Simulation summary

At the DFT (PBE) level, CdTeMoO$_6$ (space group P$\bar{4}$2$_1$m) (remark: doubtful) shows an orientationally averaged effective hole mass (harmonic average) of 1.873 m_e.
At the MACE-MPA-0 (machine-learned potential) level, Sc2AlInN4 (space group Cm) shows a mean atomic volume of 11.1 Å^3/atom.
At the PET-OMat-S+D3(BJ) (machine-learned potential) level, the point defect $\mathrm{Zn_{Cd}}$ in CdHgSSe (space group R3m) (1-in-7 replacement) shows an energy of substitution of -0.29 eV.
At the r2SCAN meta-GGA level, a sheet of Al2SeS shows an ionization potential (IP) of 5.44 eV.
According to DFT (PBE), the (100) surface of In2Ga3As5 (space group Imm2) (8.4 Å film) has a CBM depth below vacuum of 3.97 eV.
At the r2SCAN meta-GGA level, the (10-10) surface of CdS (space group P63/mmc) (9.9 Å film) shows an average nearest-neighbour interatomic distance of 2.689 Å, a slab thickness between the outermost nuclei of 8.823 Å and a shortest interatomic contact of 2.670 Å.
According to HSE06 hybrid DFT, B2 rubidium iodide has a computed energy gap of 4.61 eV. Experimentally, RbI (NaCl structure, Fm-3m) has a band gap of 6.3 eV.
At the PBE+D3(BJ) level, InAl$_2$GaO$_6$ (space group Cm) shows an orientationally averaged effective hole mass (harmonic average) of 3.663 m_e.
According to SevenNet-0 (machine-learned potential), Co$_2$PtNiAl$_4$ (space group Amm2) has a mean atomic volume of 12.6 Å^3/atom.
At the DFT (PBEsol) level, Pt$_2$GeSi (space group Pmn2$_1$) shows an enthalpy of formation of -0.61 eV/atom.
According to DFT (PBE), the (100) surface of CaAg$_2$P$_2$ (space group I4/mmm) (film thickness 4.2 Å) has a surface formation energy of 0.68 J/m2.
At the PBE+D3(BJ) level, a sheet of tetragonal BiOCl (space group P4/nmm) (2 layers) shows an average nearest-neighbour interatomic distance of 2.574 Å, a separation of the outermost nuclei along the surface normal of 12.77 Å and an average interlayer distance d of 7.438 Å.
At the DFT (PBE) level, N substituting for O (site 1 of 3) in Mg2Zn3O5 (space group C2/m) (1 in 15) shows a unit-cell parameter a of 9.669 Å, a cell length b of 4.277 Å, a lattice parameter c of 6.854 Å, a ⟨d$_{NN}$⟩ (dopant site, 6-fold coordination) of 2.123 Å and a change in average atomic volume of 0.172 %.
At the DFT (PBE) level, PtPdSi (space group I$\bar{4}$m2) (remark: doubtful) shows a D(E) averaged from about 0.2 eV below to about 0.2 eV above E$_F$ of 0.441 states/eV per atom and an average v$_F$ of 6.727 10⁵ m/s.
At the HSE06@PBE level, the neutral point defect $\mathrm{V_{O}}$ (site 1 of 6) in In$_2$GaAlO$_6$ (space group Cm) (periodic cell with 30 atoms) shows a computed largest gap near E$_F$ of 2.576 eV and a computed energy of the lowest unoccupied state relative to the highest occupied state of 2.576 eV.
According to DFT (PBEsol), the (100) surface of TiPtSi$_2$ (space group Pmn2$_1$) (film thickness 6.0 Å) has a WF of 4.62 eV.
According to DFT (PBE), CuHf$_2$Sb$_3$ (space group P$\bar{4}$m2) has a D(E) averaged from about 0.4 eV below to about 0.4 eV above E$_F$ of 0.531 states/eV per atom.
At the DFT (PBE) level, the (100) surface of CuSbS2 (space group Pmn21) (3.9 Å film) (remark: doubtful) shows a WF of 4.35 eV. In the lab, CuSbS2 (Pnma) shows a work function of 4.82 eV (surface cleaned in vacuo, no thermal treatment, Sb- and S-rich surface, XPS).
According to MACE-MPA-0 (machine-learned potential), the (110) surface of InTl$_2$GaSe$_4$ (space group P2/m) (film thickness 13.6 Å) has a surface formation energy of -0.13 J/m2.
According to MACE-MPA-0 (machine-learned potential), TiMn$_2$B$_6$ (space group R$\bar{3}$m) has an energy of mixing ΔE$_{mix}$ (reference states: MnB$_2$ and TiB$_2$, both in space group P6/mmm) of 48.32 meV atom⁻¹.
At the DFT-LDA level, a two-dimensional crystal of 3R-molybdenum disulphide (1 ML) shows a CBM depth below vacuum of 4.36 eV. In experiments on MoS2 (P63/mmc), the electron affinity is 4 eV.
At the DFT (PBE) level, Sn substituting for Ga in CuGaI4 (space group I-4) (1 in 5) shows a unit-cell parameter a of 6.671 Å, a lattice parameter c of 11.59 Å, a ⟨d$_{NN}$⟩ (dopant site, 4-fold coordination) of 2.937 Å and a change in average atomic volume of 2.995 %.
According to DFT (PBE), the (010) surface of Cl₆K₅Rb (space group C2/m, #12) (film thickness 6.7 Å) (remark: doubtful: it includes the strain energy of another functional's geometry) has a surface formation energy of 0.27 J/m2.
According to DFT-LDA, a two-dimensional crystal of YMoSe$_3$ (space group P3m1) (2 ML) has a D(E) averaged from about 0.2 eV below to about 0.2 eV above E$_F$ of 0.863 states/eV per atom, a DOS spin polarization near E$_F$ of 0.06 % and a largest on-site spin moment of 0.252 μ_B.